DFT results

copper cobalt sulfide (CuCo₂S₄) (space group I4₁/amd, no. 141) / DFT-LDA / near-Fermi-level density of states (DOS, window half-width ≈ 0.4 eV): 0.493 states/eV per atom
layered Li2MnO3 (space group C2/m), Pt substituting for Li (site 2 of 3), 1 in 12 / DFT-LDA / lattice parameter a: 4.885 Å / b: 8.498 Å / cell length c: 4.978 Å / average distance from the dopant site to its 6 nearest neighbors: 2.094 Å / change in average atomic volume: 4.492 %
Zn₂SeTe (space group R3m, no. 160), antimony substitutional on selenium, 1 in 7 / DFT-LDA (remark: doubtful) / net spin magnetic moment per cell: 0.290 μ_B / highest spin magnetic moment among all atomic sites: 0.076 μ_B
Al₂CS (space group Cm, no. 8), neutral aluminum vacancy (3-fold site), under -1.6% of biaxial strain in the (11-20) plane (on the ordered crystal's own axes), 32-atom cell, from the pure elements / DFT-LDA (remark: doubtful: it includes the strain energy of another functional's geometry) / defect formation enthalpy ΔH_f: 6.35 eV
InGa2AlO6 (space group R3) / MACE-MPA-0 (machine-learned potential) / bulk modulus K: 186 GPa
hcp lithium metal (space group P6₃/mmc, no. 194), substitutional zinc impurity, 1 in 36 / GGA-PBE / lattice parameter a: 3.038 Å / cell length c: 4.949 Å / average distance from the dopant site to its 12 nearest neighbors: 2.941 Å / change in average atomic volume: -2.572 %
Ni₇Au (space group Fm3̄m, no. 225) / DFT-LDA / near-Fermi-level density of states (DOS, window half-width ≈ 0.4 eV): 1.576 states/eV per atom / spin polarisation near the Fermi level: -58.55 % / highest spin magnetic moment among all atomic sites: 0.641 μ_B
ZrSn₂GeO₈ (space group I4̄, no. 82), neutral tin vacancy (4-fold site), 24-atom cell, from the pure elements / GGA-PBE / defect formation enthalpy ΔH_f: 10.02 eV